AcTaO4 [P2_1/c, no. 14]
functional: r²SCAN, from the elastic constants
polycrystalline longitudinal sound velocity: 4.62 km s⁻¹
S-wave velocity V_S of the polycrystalline aggregate: 2.36 km s⁻¹
Debye temperature θ_D calculated from elastic constants: 325 K

NdMgSb2 [Pbcm, no. 57], (001) slab
functional: r²SCAN+rVV10
specific surface energy: 0.8 J m⁻²